First-principles data

r2SCAN meta-GGA gives an N dangling bond (backed by two Si) with added F near the interface of nitrided SiO2 on Si(001) (2.0 Å into the a-SiO2 from interface 2) (remark: one site in one model; the site was built around H, so may be tight; a lower structure may be missing; not checked against measurements) a binding energy (positive if bound) relative to interstitial F 5.5 Å into the amorphous SiO2 (Fermi level at the VBM of Si) of -0.64 eV, a binding energy (positive if bound) relative to interstitial F 5.5 Å into the amorphous SiO2 (Fermi level at mid-gap of Si) of -1.40 eV and a binding energy (positive if bound) relative to interstitial F 5.5 Å into the amorphous SiO2 (Fermi level at the CBM of Si) of -2.16 eV.